First-principles data

| formula | system | method | remark | result |
|---|---|---|---|---|
| clean Si(001)-2×1 | band of the As-H stretch of AsH2 bonded to Si (the higher in wavenumber of 2 such; one mode per cell) at the reacting site after the step AsH3(g) → AsH2* + H* (at neighbouring atoms of two dimers in one row (bare Si and bare Ge)), 2.4 nm² cell | r2SCAN+rVV10 | the product may have lower forms | harmonic wavenumber 2154 cm-1; anharmonic wavenumber (Morse estimate) 2074 cm-1; harmonic wavenumber with D in place of H 1533 cm-1 |
| amorphous SiO2 with 4.1 OH per nm² | band of the Si-H stretch of SiH bonded to two Cl and O (one mode per cell) at the reacting site after the step O-H* + SiHCl3 → O-SiHCl2* + HCl, 1.5 nm² cell | rev-vdW-DF2 | such values missed their lab check in r2SCAN+rVV10; one small patch, and a learned potential made the glass; the product may have lower forms | harmonic wavenumber 2254 cm-1 |